DFT results

formula & space group & system & functional & result \\
\hline
Al$_2$Si$_2$O$_7$ & C2/m, No. 12 & - & HSE06 & calculated band gap E$_g$ 7.35 eV \\
Si$_5$C$_2$N$_4$ & P31m, No. 157 & temperature: 300, grain: 20 & HSE06 & κ$_{ph}$ at 300 K along the most thermally conductive direction, from the BTE at the HSE06 level 228.08 W/(m·K); isotropic average of κ$_l$ at 300 K in the absence of isotopic disorder (HSE06 Boltzmann transport calculation) 234.22 W/(m·K); HSE06-BTE ratio of four-phonon to total scattering for heat-conducting modes at T = 300 K 1.5 %; Λ at κ$_{cum}$/κ$_L$ = 0.5 (HSE06 phonon BTE, 300 K) 852.0 nm; phonon thermal conductivity along a at 300 K from the BTE with HSE06 force constants 222.54 W/(m·K); b-axis lattice thermal conductivity at 300 K (HSE06, phonon BTE) 222.54 W/(m·K) \\